Computed values

r2SCAN predicts that Pt<sub>2</sub>PdSr<sub>2</sub> (C2/c, No. 15) has a calculated band-gap energy of 0.00 eV.
HSE06 gives MnCdCaF<sub>6</sub> (P4<sub>2</sub>nm, No. 102) a calculated band-gap energy of 4.05 eV.
HSE06 gives Ag<sub>2</sub>NCl<sub>3</sub> (C2/m, No. 12) a calculated band-gap energy of 0.44 eV.
r²SCAN+rVV10 predicts that Rb5KO3 (P2/m) has a calculated band-gap energy of 1.80 eV.
GW (G0W0@r²SCAN) gives Ba3In2F12 (P4/mbm) a calculated band-gap energy of 8.90 eV.
HSE06 gives V<sub>3</sub>Ni<sub>2</sub>Ca<sub>3</sub>O<sub>12</sub> (I-42d, No. 122) a calculated band-gap energy of 1.99 eV.
HSE06 predicts that NaAsSe<sub>3</sub> (P2<sub>1</sub>, No. 4) has a calculated band-gap energy of 1.41 eV.
r2SCAN predicts that PbCuF5 (C2/c) has a calculated band-gap energy of 0.21 eV.
r2SCAN gives pyromorphite (lead chloride phosphate) a calculated band-gap energy of 3.83 eV.
HSE06 gives PdF2-type nickel difluoride a calculated band-gap energy of 5.92 eV. Experiment gives NiF2 (P42/mnm) a band gap of 9.0 eV.
r2SCAN predicts that CdNa<sub>2</sub>F<sub>4</sub> (Pbam, No. 55) has a calculated band-gap energy of 4.71 eV.
HSE06 gives C<sub>18</sub>H<sub>17</sub>NO<sub>3</sub>S (P-1, No. 2) a calculated band-gap energy of 2.97 eV.